PBEsol on rescaled r²SCAN geometries (VASP) predicts that Au in an interstitial site at the coherent twin boundary with (111) twin plane in Si (space group Fd-3m, #227) (charge +1) (remark: not checked against measurements) has a segregation energy for the most stable site in the planar fault, with negative values meaning binding of -0.129 eV. r²SCAN+rVV10 on rescaled rev-vdW-DF2 geometries predicts that C in place of one Si atom 4.5 Å below the Si-terminated CoSi2(111) surface (remark: the same calculation in rev-vdW-DF2 missed its lab check on pure metals; the thin clean slab is slightly more stable with its upper planes slid; a whole plane shifted sideways, so it may depend on the slab's size; in this small cell a structure with slid planes lies lower; reference state: a whole plane shifted sideways, so it may depend on the slab's size) has a segregation energy relative to the equivalent site 6.1 Å below the surface (negative if this site is favored) of -0.12 eV. RPBE on r²SCAN geometries predicts that Sn_Ru at the (0001) I1 stacking fault in Ru (space group P6₃/mmc, #194) (remark: not checked against measurements; the reference site may not be converged) has a ΔE_seg (site adjacent to the fault plane, nearest position, negative = segregation favored) of -0.504 eV. rev-vdW-DF2 predicts that substitutional In at the Co site 0.1 Å below the Co/Si-terminated CoSi(100) surface (In relaxes off the site) (remark: this method missed its lab check on pure metals) has a segregation energy relative to the equivalent site 4.3 Å below the surface (negative if this site is favored) of -3.91 eV.